Relaxed structures from a DFT study of an As vacancy near the interface of HfO2 on In-terminated InAs(001)

They can include metastable forms and reference structures, such as a clean host or a free molecule. Learned potentials proposed many of the starting structures, and made any amorphous part.

A periodic cell (As39H2Hf42In48O95, charge +3), relaxed in HSE06:
226
Lattice="12.2171 0 0 0 12.2171 0 -0.5656 0.4822 28.2393" pbc="T T T"
O 0.832 0.761 0.036
In 5.887 3.272 0.148
In 12.003 2.774 0.206
In 8.621 6.905 0.386
In 9.32 11.913 0.424
In 2.877 0.189 0.627
In 2.73 6.545 0.766
As 10.657 7.978 1.621
As 1.189 4.638 1.714
As 7.356 4.917 1.664
As 7.362 10.792 1.741
As 10.366 1.631 1.85
As 4.56 1.712 1.911
As 4.516 8.047 1.872
As 1.337 10.757 1.971
In 2.879 3.254 3.223
In 8.854 3.354 3.192
In 11.892 6.233 3.188
In 8.989 9.307 3.183
In 5.981 0.106 3.342
In 12.024 0.153 3.309
In 5.869 6.311 3.308
In 2.856 9.306 3.456
As 1.34 1.724 4.801
As 7.389 1.792 4.809
As 10.43 4.74 4.816
As 4.324 4.795 4.835
As 1.255 7.704 4.822
As 7.511 7.794 4.82
As 10.454 10.81 4.834
As 4.402 10.92 4.94
In 9.294 0.554 6.023
In 5.607 8.978 6.097
In 12.038 3.251 6.316
In 12.033 9.304 6.341
In 2.779 0.196 6.385
In 5.863 3.297 6.358
In 2.764 6.239 6.386
In 8.933 6.23 6.382
As 10.554 1.719 7.941
As 4.271 1.796 7.87
As 7.38 4.776 7.909
As 10.494 7.766 7.873
As 1.337 10.804 7.876
As 1.247 4.769 7.95
As 4.322 7.736 7.963
In 8.974 3.293 9.356
In -0.175 12.289 9.4
In 2.768 3.289 9.492
In 5.875 6.246 9.487
In 12.003 6.3 9.524
In 2.814 9.306 9.464
In 5.486 0.516 9.746
In 9.342 8.882 9.894
As 7.482 1.724 10.834
As 1.258 1.661 10.919
As 4.287 4.826 11.029
As 10.4 4.795 10.99
As 4.391 10.758 10.996
As 7.359 7.731 11.108
As 1.312 7.835 11.071
As 10.681 10.747 11.068
In 8.873 12.212 12.265
In 11.911 3.179 12.416
In 5.972 3.318 12.366
In 2.788 12.349 12.425
In 8.904 6.22 12.69
In 2.774 6.332 12.678
In 5.975 9.377 12.704
In 0.014 9.338 12.865
As 4.488 1.659 13.676
As 10.198 1.67 13.727
As 1.246 4.571 14.017
As 7.739 10.759 14.031
As 7.326 4.667 14.174
As 10.589 7.619 14.185
As 4.277 7.954 14.181
As 1.502 11.068 14.287
In 5.999 12.349 15.137
In 11.767 0.425 15.347
In 3.1 3.169 15.253
In 8.533 2.698 15.529
In 11.542 5.508 15.531
In 5.583 6.106 15.507
In 9.539 9.269 15.925
In 3.243 9.724 15.983
O 11.107 10.764 16.045
O 10.089 4.112 16.114
O 3.913 4.917 16.052
O 5.131 10.819 16.223
O 6.694 1.698 16.425
O 2.718 1.715 16.598
O -0.14 1.976 16.787
H 8.106 9.337 16.864
O 9.441 1.687 17.185
O 1.585 9.264 17.316
O 5.632 6.334 17.634
O 8.449 6.558 17.647
O 10.873 8.362 17.55
O 11.793 5.367 17.681
Hf 10.719 3.22 17.835
O 4.143 9.051 17.817
Hf -0.221 10.148 17.769
Hf 1.467 1.697 18.032
Hf 3.874 5.301 18.076
Hf 5.692 10.367 18.187
Hf 5.851 1.827 18.278
O 4.705 3.371 18.296
O 0.796 11.941 18.296
O 2.291 3.924 18.55
Hf 10.242 6.702 18.517
O 7.545 11.394 18.525
O 4.929 12.295 18.49
O 10.12 10.883 18.601
O 2.302 6.543 18.693
Hf 9.088 0.492 18.808
Hf 7.092 6.814 18.994
O 6.922 8.887 18.998
O 9.756 4.599 19.137
Hf 2.596 8.677 19.103
O 0.121 3.088 19.195
O 7.573 2.037 19.251
Hf 0.786 5.164 19.444
O 10.039 2.131 19.638
O 2.616 1.306 19.676
O 0.478 9.612 19.686
Hf 8.643 9.963 19.735
O 2.905 10.604 19.754
O 9.028 7.776 19.863
O 4.368 5.131 20.043
O 11.764 6.866 19.965
O 7.252 5.085 20.075
Hf 3.494 3.228 20.223
O 4.335 7.923 20.192
O 5.344 10.462 20.237
Hf 8.474 3.507 20.319
O 5.071 1.904 20.407
Hf 1.232 11.495 20.432
Hf 4.246 12.137 20.452
O 11.743 12.524 20.579
O 9.013 11.848 20.735
O 2.152 4.903 20.989
Hf 11.545 2.374 21.106
O 1.841 7.854 21.108
O 10.227 9.532 21.24
Hf -0.056 8.413 21.275
O -0.283 4.54 21.386
Hf 3.468 6.513 21.424
O 6.882 7.31 21.467
Hf 5.618 8.911 21.498
O 7.676 9.768 21.697
O 1.223 2.525 21.846
O 2.655 12.175 21.826
O 5.801 12.357 21.903
O 9.731 3.24 21.983
O 6.983 3.297 22.016
O 8.883 5.859 22.048
Hf 8.878 7.956 22.014
Hf 10.573 11.511 22.088
O 0.404 10.452 22.174
O 3.737 2.898 22.263
Hf 6.905 5.315 22.321
O 5.002 5.612 22.523
Hf 5.523 1.972 22.587
O 11.176 1.166 22.706
O 10.86 7.45 22.654
Hf 10.568 5.1 22.805
O 4.23 8.06 22.779
Hf 1.423 4.464 22.881
Hf 2.334 1.46 23.219
O 5.584 10.11 23.225
Hf 7.147 11.413 23.158
O 2.735 5.883 23.315
O 9.033 12.25 23.415
O 0.09 5.632 23.825
Hf 9.828 1.956 23.967
O 8.608 8.068 23.976
O 4.089 1.066 24.109
O 6.705 1.074 24.079
O 11.088 3.519 24.127
O 10.847 10.628 24.05
O 1.906 3.165 24.326
O 6.878 5.354 24.341
O 1.033 0.439 24.364
Hf 4.523 6.158 24.432
Hf 0.729 10.606 24.377
Hf 4.261 9.261 24.546
O 9.838 5.746 24.682
O 0.384 8.603 24.706
O 2.746 10.59 24.715
Hf 10.593 7.842 24.803
O 8.389 3.031 24.898
O 7.75 10.541 24.961
O 5.757 7.829 25.061
O 3.192 7.661 25.268
O 10.625 0.955 25.518
O 4.144 4.567 25.454
Hf 9.602 11.208 25.64
Hf 11.593 4.827 25.704
Hf 7.479 8.588 25.707
Hf 7.003 1.83 25.942
Hf 8.258 4.887 25.861
O 9.698 9.143 26.041
O 5.043 10.45 26.044
Hf 3.921 12.258 25.986
Hf 1.349 7.392 26.102
O 1.38 5.363 26.181
O 11.537 6.833 26.243
Hf 0.321 1.023 26.278
Hf 2.534 3.693 26.288
O 0.23 11.131 26.326
O 2.423 1.433 26.556
O 0.283 3.145 26.564
O 8.099 6.767 26.618
O 8.216 0.499 26.652
O 5.279 1.276 26.691
O 6.909 3.65 26.965
O 10.053 4.342 26.973
H 2.897 6.728 27.435
O 6.914 8.909 27.66
O 10.086 11.177 27.67
O 0.994 8.46 27.762
O 3.528 11.494 27.866
O 3.359 4.055 28.009
In -0.392 10.046 28.144
In 5.168 10.102 28.179

A periodic cell (As39H2Hf42In48O95, charge +2, net moment 1 μB), relaxed in HSE06:
226
Lattice="12.2171 0 0 0 12.2171 0 -0.5656 0.4822 28.2393" pbc="T T T"
O 0.84 0.761 0.039
In 12.007 2.779 0.219
In 5.892 3.295 0.184
In 8.617 6.913 0.397
In 9.31 11.911 0.434
In 2.869 0.18 0.656
In 2.725 6.551 0.776
As 10.651 7.987 1.633
As 1.187 4.643 1.724
As 7.359 4.936 1.698
As 7.359 10.792 1.756
As 10.362 1.633 1.853
As 4.558 1.715 1.92
As 4.511 8.052 1.877
As 1.325 10.756 2
In 2.878 3.259 3.241
In 8.856 3.349 3.219
In 11.889 6.242 3.204
In 8.988 9.308 3.218
In 12.005 0.159 3.339
In 5.87 6.343 3.348
In 5.979 0.112 3.364
In 2.861 9.305 3.48
As 1.334 1.73 4.808
As 7.388 1.792 4.827
As 10.428 4.749 4.829
As 4.326 4.802 4.843
As 1.253 7.707 4.836
As 7.497 7.828 4.867
As 10.442 10.821 4.865
As 4.394 10.926 4.947
In 9.222 0.507 6.114
In 5.672 9.094 6.22
In 12.039 3.258 6.329
In 2.802 0.234 6.401
In 5.831 3.273 6.379
In 2.769 6.243 6.399
In 8.925 6.237 6.401
In 12.036 9.313 6.364
As 4.337 1.732 7.913
As 10.568 1.718 7.948
As 7.391 4.746 7.913
As 10.491 7.772 7.885
As 1.374 10.798 7.881
As 1.273 4.749 7.966
As 4.331 7.735 7.97
In 5.874 12.317 9.315
In 8.969 3.251 9.393
In -0.161 12.275 9.394
In 2.82 3.237 9.488
In 5.887 6.234 9.479
In 12.005 6.295 9.521
In 2.855 9.305 9.502
In 9.263 8.962 9.827
As 7.434 1.655 10.768
As 1.268 1.652 10.915
As 4.294 4.815 11.022
As 10.405 4.79 10.986
As 4.447 10.795 10.955
As 7.364 7.724 11.1
As 1.316 7.826 11.068
As 10.675 10.745 11.055
In 8.878 12.242 12.23
In 5.97 3.256 12.305
In 11.919 3.174 12.404
In 2.839 12.346 12.378
In 8.908 6.216 12.677
In 2.785 6.327 12.669
In 5.953 9.376 12.659
In 0.013 9.336 12.841
As 4.498 1.648 13.683
As 10.21 1.667 13.726
As 1.249 4.569 14.012
As 7.746 10.754 13.991
As 7.31 4.64 14.132
As 10.587 7.624 14.18
As 4.29 7.946 14.181
As 1.527 11.067 14.251
In 6.018 12.336 15.128
In 3.101 3.161 15.241
In 11.799 0.421 15.321
In 8.535 2.709 15.51
In 11.544 5.515 15.52
In 5.59 6.085 15.493
In 9.511 9.316 15.862
In 3.242 9.72 15.966
O 11.104 10.776 16.039
O 10.092 4.121 16.111
O 3.914 4.907 16.054
O 5.139 10.815 16.224
O 6.69 1.688 16.43
O 2.71 1.719 16.601
O -0.149 1.971 16.788
H 8.139 9.338 16.892
O 9.424 1.705 17.187
O 1.579 9.267 17.314
O 10.871 8.369 17.55
O 5.631 6.329 17.63
O 8.444 6.556 17.648
O 11.791 5.376 17.68
Hf 10.714 3.224 17.827
O 4.135 9.056 17.814
Hf -0.234 10.143 17.757
Hf 1.458 1.698 18.03
Hf 3.872 5.3 18.07
Hf 5.684 10.369 18.184
Hf 5.847 1.824 18.271
O 4.702 3.37 18.301
O 0.793 11.943 18.301
O 2.286 3.927 18.55
Hf 10.241 6.715 18.505
O 7.538 11.398 18.526
O 4.92 12.295 18.492
O 10.117 10.894 18.601
O 2.299 6.545 18.691
Hf 9.081 0.499 18.802
Hf 7.087 6.816 18.989
O 6.915 8.889 18.998
O 9.75 4.598 19.134
Hf 2.588 8.682 19.095
O 0.114 3.094 19.195
O 7.563 2.039 19.256
Hf 0.78 5.167 19.439
O 10.034 2.131 19.639
O 2.609 1.309 19.677
O 0.47 9.616 19.682
Hf 8.64 9.968 19.728
O 2.9 10.603 19.758
O 9.024 7.782 19.861
O 4.362 5.133 20.041
O 11.758 6.869 19.964
O 7.247 5.09 20.078
Hf 3.489 3.231 20.221
O 4.331 7.926 20.191
O 5.339 10.466 20.24
Hf 8.469 3.511 20.315
O 5.062 1.903 20.413
Hf 1.225 11.499 20.423
Hf 4.24 12.139 20.454
O 11.738 12.53 20.584
O 9.009 11.852 20.733
O 2.145 4.906 20.987
Hf 11.537 2.381 21.105
O 1.835 7.857 21.106
O 10.221 9.537 21.238
Hf -0.061 8.417 21.27
O -0.29 4.544 21.389
Hf 3.462 6.516 21.418
O 6.878 7.315 21.471
Hf 5.613 8.915 21.498
O 7.671 9.774 21.697
O 1.214 2.529 21.847
O 2.647 12.179 21.826
O 5.795 12.359 21.908
O 9.723 3.247 21.982
O 6.974 3.301 22.019
O 8.878 5.865 22.05
Hf 8.872 7.963 22.012
Hf 10.566 11.516 22.086
O 0.396 10.454 22.173
O 3.729 2.905 22.264
Hf 6.902 5.319 22.323
O 4.997 5.618 22.52
Hf 5.514 1.976 22.589
O 11.165 1.174 22.706
O 10.855 7.456 22.654
Hf 10.561 5.104 22.807
O 4.224 8.064 22.78
Hf 1.417 4.468 22.879
Hf 2.326 1.464 23.219
O 5.58 10.111 23.229
Hf 7.14 11.417 23.162
O 2.728 5.888 23.309
O 9.025 12.254 23.414
O 0.083 5.634 23.827
Hf 9.82 1.958 23.972
O 8.602 8.073 23.975
O 4.082 1.068 24.107
O 6.7 1.08 24.083
O 11.077 3.523 24.13
O 10.839 10.633 24.052
O 1.895 3.17 24.326
O 6.873 5.357 24.342
O 1.025 0.441 24.363
Hf 4.515 6.163 24.428
Hf 0.72 10.609 24.378
Hf 4.255 9.264 24.55
O 9.831 5.751 24.684
O 0.378 8.607 24.71
O 2.738 10.592 24.713
Hf 10.587 7.846 24.804
O 8.382 3.035 24.902
O 7.744 10.546 24.966
O 5.751 7.831 25.063
O 3.183 7.663 25.267
O 4.134 4.567 25.438
O 10.622 0.958 25.52
Hf 9.598 11.212 25.648
Hf 11.587 4.83 25.708
Hf 7.474 8.591 25.712
Hf 6.996 1.834 25.949
Hf 8.252 4.89 25.869
O 9.69 9.146 26.042
Hf 3.908 12.26 25.991
Hf 1.341 7.396 26.109
O 5.03 10.448 26.052
O 1.374 5.366 26.184
O 11.531 6.836 26.244
Hf 0.321 1.027 26.283
Hf 2.533 3.696 26.289
O 0.225 11.134 26.329
O 2.419 1.444 26.544
O 0.274 3.148 26.57
O 8.092 6.77 26.624
O 8.213 0.504 26.655
O 5.277 1.264 26.688
O 6.9 3.654 26.973
O 10.044 4.349 26.973
H 2.886 6.734 27.44
O 6.91 8.914 27.661
O 10.081 11.181 27.673
O 0.987 8.467 27.765
O 3.514 11.501 27.868
O 3.37 4.068 27.998
In -0.393 10.057 28.163
In 5.163 10.11 28.192

A periodic cell (As39H2Hf42In48O95, charge +1), relaxed in HSE06:
226
Lattice="12.2171 0 0 0 12.2171 0 -0.5656 0.4822 28.2393" pbc="T T T"
O 0.858 0.764 0.043
In 12.021 2.787 0.237
In 5.907 3.354 0.244
In 8.613 6.932 0.417
In 9.293 11.902 0.454
In 2.869 0.177 0.695
In 2.73 6.573 0.797
As 1.189 4.663 1.734
As 10.632 8.016 1.668
As 10.351 1.645 1.846
As 7.335 5.017 1.779
As 7.35 10.798 1.793
As 4.564 1.731 1.932
As 4.516 8.072 1.893
As 1.34 10.752 2.041
In 8.854 3.376 3.225
In 11.885 6.262 3.22
In 12.006 0.177 3.34
In 2.893 3.291 3.257
In 8.944 9.28 3.298
In 5.933 0.103 3.412
In 5.896 6.485 3.492
In 2.902 9.316 3.542
As 1.318 1.771 4.798
As 7.388 1.804 4.819
As 10.406 4.788 4.841
As 1.259 7.714 4.849
As 4.348 4.826 4.862
As 10.461 10.826 4.866
As 4.425 10.886 5.016
As 7.4 8.044 5.075
In 9.256 0.537 6.077
In 2.819 0.26 6.341
In 12.044 3.307 6.331
In 5.832 3.268 6.402
In 2.835 6.312 6.417
In 8.876 6.308 6.377
In 12.061 9.333 6.386
In 5.993 9.711 6.813
As 4.375 1.669 7.917
As 10.591 1.729 7.934
As 7.4 4.757 7.913
As 10.523 7.747 7.88
As 4.415 7.833 7.912
As 1.425 10.802 7.88
As 1.332 4.759 7.952
In 5.932 11.967 8.996
In 8.93 3.195 9.38
In 5.851 6.256 9.437
In -0.147 12.254 9.364
In 2.847 3.189 9.461
In 12.014 6.245 9.514
In 2.878 9.239 9.507
In 9.286 8.912 9.823
As 7.36 1.479 10.589
As 1.273 1.631 10.901
As 4.464 10.782 10.921
As 10.387 4.743 10.967
As 4.309 4.782 10.995
As 10.679 10.726 11.035
As 7.368 7.693 11.089
As 1.31 7.786 11.069
In 5.97 3.132 12.187
In 8.86 12.234 12.168
In 2.857 12.314 12.341
In 11.917 3.148 12.384
In 2.799 6.29 12.65
In 5.949 9.357 12.624
In 8.901 6.176 12.662
In 0.008 9.31 12.821
As 4.496 1.619 13.672
As 10.2 1.637 13.699
As 1.241 4.549 14
As 7.747 10.748 13.958
As 7.281 4.562 14.056
As 10.569 7.608 14.171
As 4.303 7.917 14.169
As 1.532 11.045 14.226
In 6.023 12.316 15.119
In 3.095 3.14 15.219
In 11.805 0.406 15.295
In 8.538 2.696 15.485
In 11.538 5.507 15.508
In 5.593 6.033 15.46
In 9.481 9.343 15.807
In 3.242 9.698 15.95
O 3.91 4.88 16.046
O 11.098 10.77 16.029
O 10.087 4.11 16.1
O 5.14 10.8 16.222
O 6.682 1.667 16.428
O 2.703 1.709 16.593
O -0.157 1.956 16.779
H 8.16 9.328 16.904
O 9.412 1.703 17.18
O 1.576 9.262 17.309
O 5.636 6.305 17.609
O 8.442 6.549 17.642
O 10.875 8.363 17.551
O 11.784 5.37 17.674
Hf -0.247 10.129 17.746
Hf 10.707 3.217 17.817
O 4.129 9.047 17.81
Hf 1.45 1.688 18.022
Hf 3.87 5.29 18.057
Hf 5.676 10.362 18.183
Hf 5.842 1.811 18.264
O 4.7 3.36 18.299
O 0.788 11.936 18.302
O 2.283 3.922 18.542
Hf 10.239 6.716 18.499
O 7.531 11.392 18.523
O 4.911 12.286 18.492
O 10.112 10.891 18.595
O 2.298 6.539 18.681
Hf 9.074 0.494 18.795
Hf 7.082 6.808 18.976
O 6.909 8.882 18.993
O 9.743 4.589 19.125
Hf 2.581 8.678 19.088
O 0.108 3.088 19.187
O 7.556 2.033 19.253
Hf 0.776 5.162 19.43
O 10.028 2.123 19.634
O 2.605 1.307 19.671
O 0.464 9.611 19.677
Hf 8.636 9.963 19.724
O 2.896 10.596 19.758
O 9.019 7.779 19.858
O 4.358 5.13 20.031
O 11.755 6.863 19.961
O 7.245 5.09 20.076
Hf 3.487 3.225 20.214
O 4.33 7.925 20.191
O 5.336 10.463 20.242
Hf 8.463 3.508 20.309
O 5.057 1.896 20.414
Hf 1.217 11.493 20.417
Hf 4.235 12.135 20.456
O 11.736 12.528 20.588
O 9.009 11.848 20.724
O 2.141 4.902 20.978
Hf 11.529 2.38 21.102
O 1.831 7.853 21.099
O 10.216 9.536 21.235
Hf -0.065 8.415 21.267
O -0.295 4.541 21.387
Hf 3.46 6.512 21.41
O 6.875 7.315 21.48
Hf 5.61 8.913 21.503
O 7.666 9.775 21.696
O 1.206 2.526 21.845
O 2.638 12.179 21.822
O 5.788 12.357 21.916
O 9.715 3.249 21.976
O 6.967 3.3 22.019
O 8.876 5.868 22.05
Hf 8.868 7.965 22.013
Hf 10.56 11.516 22.086
O 0.387 10.448 22.172
O 3.721 2.905 22.259
Hf 6.902 5.317 22.329
O 4.995 5.616 22.512
Hf 5.506 1.974 22.595
O 11.152 1.177 22.704
O 10.854 7.458 22.655
Hf 10.556 5.101 22.809
O 4.221 8.059 22.782
Hf 1.414 4.467 22.872
Hf 2.318 1.464 23.22
O 5.575 10.108 23.236
Hf 7.132 11.421 23.179
O 2.723 5.89 23.297
O 9.016 12.256 23.405
O 0.08 5.628 23.824
Hf 9.809 1.955 23.978
O 8.6 8.079 23.976
O 4.076 1.069 24.1
O 6.697 1.086 24.092
O 11.062 3.523 24.133
O 10.831 10.636 24.056
O 1.885 3.173 24.322
O 6.872 5.361 24.344
O 1.015 0.441 24.36
Hf 4.509 6.168 24.419
Hf 0.709 10.61 24.386
Hf 4.249 9.264 24.559
O 9.828 5.758 24.685
O 0.374 8.608 24.718
O 2.731 10.592 24.713
Hf 10.583 7.849 24.807
O 8.375 3.039 24.912
O 7.74 10.55 24.977
O 5.746 7.831 25.068
O 3.174 7.662 25.266
O 4.129 4.563 25.411
O 10.619 0.958 25.52
Hf 11.584 4.83 25.709
Hf 7.47 8.591 25.723
Hf 9.597 11.214 25.666
Hf 8.253 4.894 25.885
Hf 6.991 1.843 25.967
O 9.685 9.146 26.047
Hf 3.896 12.26 25.996
Hf 1.337 7.399 26.126
O 5.016 10.444 26.063
O 1.373 5.367 26.185
O 11.529 6.836 26.246
Hf 0.325 1.033 26.29
Hf 2.541 3.7 26.289
O 0.218 11.139 26.335
O 2.416 1.459 26.523
O 0.266 3.152 26.576
O 8.085 6.773 26.638
O 8.21 0.508 26.664
O 5.275 1.249 26.68
O 6.898 3.663 26.998
O 10.038 4.359 26.971
H 2.874 6.749 27.449
O 6.91 8.928 27.662
O 10.08 11.187 27.684
O 0.98 8.477 27.776
O 3.501 11.515 27.871
O 3.397 4.089 27.98
In -0.388 10.075 28.198
In 5.167 10.131 28.214

A periodic cell (As39H2Hf42In48O95, charge -1), relaxed in HSE06:
226
Lattice="12.2171 0 0 0 12.2171 0 -0.5656 0.4822 28.2393" pbc="T T T"
In 0.202 9.572 0.014
In 5.764 9.673 0
O 1.027 0.695 0.07
In 5.899 3.255 0.264
In 0.099 2.653 0.427
In 8.617 6.915 0.42
In 9.325 11.896 0.473
In 2.777 6.591 0.799
In 2.885 12.231 0.909
As 7.378 4.92 1.726
As 10.658 7.999 1.663
As 1.295 4.657 1.798
As 7.384 10.81 1.831
As 10.436 1.603 1.862
As 4.544 8.094 1.907
As 4.593 1.639 2.006
As 1.292 10.653 2.226
In 8.898 3.303 3.247
In 11.929 6.262 3.24
In 2.942 3.219 3.334
In 9.041 9.319 3.349
In 5.915 6.378 3.391
In 11.9 0.1 3.549
In 6.008 0.093 3.555
In 3.033 9.312 3.699
As 10.509 4.689 4.805
As 1.4 1.652 4.851
As 7.49 1.786 4.897
As 4.343 4.844 4.855
As 1.276 7.723 4.878
As 7.519 7.814 4.905
As 10.242 10.924 5.113
As 4.685 10.756 5.243
In 12.064 3.174 6.349
In 5.883 3.301 6.333
In 9.006 6.204 6.344
In 2.93 0.141 6.415
In 2.783 6.253 6.447
In 11.971 9.327 6.363
In 8.595 0.258 6.796
In 6.369 9.226 6.9
As 10.534 1.697 7.901
As 4.394 1.758 7.888
As 7.422 4.771 7.912
As 4.39 7.738 7.911
As 10.492 7.746 7.88
As 1.37 10.798 7.879
As 1.274 4.728 7.963
In 6.325 0.238 8.923
In 8.577 9.136 9.1
In 9.052 3.292 9.373
In 2.973 9.341 9.432
In 11.963 12.248 9.37
In 2.817 3.193 9.465
In 5.828 6.214 9.482
In 12.024 6.339 9.501
As 10.42 10.56 10.721
As 4.664 10.926 10.714
As 7.493 1.73 10.778
As 1.261 1.593 10.88
As 4.262 4.772 11.032
As 10.462 4.822 10.991
As 7.379 7.702 11.025
As 1.38 7.872 11.001
In 8.976 12.23 12.093
In 2.937 12.295 12.232
In 5.973 3.251 12.298
In 11.951 3.159 12.367
In 5.938 9.363 12.483
In 8.926 6.27 12.608
In 2.782 6.352 12.632
In -0.116 9.359 12.604
As 4.475 1.64 13.658
As 10.238 1.639 13.691
As 7.696 10.823 13.862
As 1.235 4.6 13.996
As 7.331 4.656 14.102
As 10.57 7.68 14.145
As 4.318 7.965 14.138
As 1.522 11.02 14.091
In 5.992 12.347 15.109
In 11.879 0.415 15.25
In 3.074 3.163 15.203
In 8.551 2.712 15.458
In 11.52 5.558 15.492
In 5.59 6.079 15.458
In 9.381 9.532 15.588
In 3.222 9.712 15.909
O 3.917 4.896 16.04
O 11.093 10.811 16.008
O 10.102 4.126 16.085
O 5.13 10.82 16.215
O 6.672 1.676 16.43
O 2.691 1.73 16.586
O -0.16 1.963 16.777
H 8.284 9.336 16.901
O 9.396 1.732 17.177
O 1.573 9.296 17.289
O 5.62 6.333 17.615
O 8.438 6.546 17.643
O 10.933 8.351 17.597
O 11.78 5.379 17.672
Hf -0.285 10.116 17.717
Hf 10.707 3.23 17.802
O 4.116 9.062 17.795
Hf 1.442 1.697 18.02
Hf 3.862 5.3 18.049
Hf 5.661 10.372 18.17
Hf 5.838 1.821 18.261
O 4.697 3.371 18.3
O 0.787 11.954 18.31
O 2.276 3.935 18.538
Hf 10.24 6.731 18.493
O 7.523 11.407 18.514
O 4.901 12.297 18.491
O 10.109 10.909 18.59
O 2.289 6.554 18.676
Hf 9.068 0.509 18.785
Hf 7.079 6.819 18.969
O 6.909 8.897 18.958
O 9.741 4.588 19.122
Hf 2.568 8.696 19.067
O 0.102 3.1 19.189
O 7.549 2.038 19.256
Hf 0.766 5.169 19.426
O 10.026 2.125 19.632
O 2.606 1.328 19.667
O 0.46 9.619 19.662
Hf 8.629 9.975 19.708
O 2.893 10.605 19.756
O 9.009 7.793 19.852
O 4.345 5.145 20.023
O 11.745 6.856 19.972
O 7.237 5.094 20.062
Hf 3.48 3.236 20.214
O 4.314 7.944 20.19
O 5.33 10.468 20.236
Hf 8.462 3.516 20.305
O 5.05 1.903 20.417
Hf 1.204 11.496 20.4
Hf 4.226 12.143 20.455
O 11.729 12.534 20.601
O 9.004 11.856 20.718
O 2.129 4.906 20.975
Hf 11.518 2.392 21.104
O 1.817 7.866 21.096
O 10.204 9.546 21.229
Hf -0.078 8.425 21.256
O -0.305 4.548 21.4
Hf 3.44 6.523 21.4
O 6.86 7.324 21.462
Hf 5.596 8.922 21.504
O 7.653 9.781 21.686
O 2.624 12.192 21.813
O 1.192 2.529 21.853
O 5.785 12.355 21.909
O 6.952 3.305 22.014
O 9.708 3.264 21.972
O 8.86 5.875 22.045
Hf 8.857 7.973 22.007
Hf 10.552 11.523 22.086
O 0.375 10.443 22.169
O 3.711 2.907 22.259
Hf 6.881 5.322 22.313
O 4.972 5.617 22.484
Hf 5.495 1.97 22.593
O 11.125 1.192 22.701
O 10.844 7.467 22.65
Hf 10.537 5.105 22.821
O 4.217 8.058 22.787
Hf 1.392 4.483 22.876
Hf 2.305 1.467 23.231
O 5.565 10.109 23.244
Hf 7.125 11.419 23.184
O 2.708 5.901 23.29
O 9.009 12.252 23.408
O 0.056 5.623 23.851
Hf 9.81 1.944 24.01
O 8.584 8.095 23.966
O 4.077 1.064 24.082
O 6.683 1.069 24.092
O 10.826 10.636 24.064
O 11.033 3.526 24.157
O 0.975 0.426 24.335
O 1.852 3.183 24.316
O 6.801 5.384 24.319
Hf 4.521 6.171 24.401
Hf 0.702 10.595 24.39
Hf 4.239 9.265 24.574
O 9.797 5.777 24.665
O 0.362 8.593 24.726
O 2.725 10.601 24.709
Hf 10.568 7.837 24.805
O 8.338 3.033 24.88
O 7.733 10.558 24.986
O 5.731 7.839 25.078
O 3.157 7.66 25.263
O 4.097 4.582 25.405
O 10.635 0.94 25.532
Hf 7.46 8.594 25.73
Hf 9.599 11.204 25.681
Hf 11.514 4.811 25.759
Hf 8.221 4.888 25.892
Hf 6.994 1.823 25.965
O 9.669 9.138 26.045
Hf 3.881 12.269 26.009
Hf 1.323 7.367 26.126
O 5.001 10.438 26.082
O 1.329 5.337 26.231
Hf 0.363 1.004 26.294
Hf 2.532 3.692 26.277
O 11.504 6.831 26.255
O 2.414 1.48 26.384
O 0.249 11.123 26.35
O 0.204 3.115 26.632
O 8.054 6.778 26.625
O 8.227 0.502 26.673
O 5.276 1.237 26.689
O 9.924 4.406 26.916
O 6.868 3.635 26.973
H 2.892 6.72 27.447
O 6.923 8.934 27.67
O 10.118 11.184 27.691
O 0.997 8.456 27.773
O 3.477 11.524 27.881
O 3.398 3.99 27.978
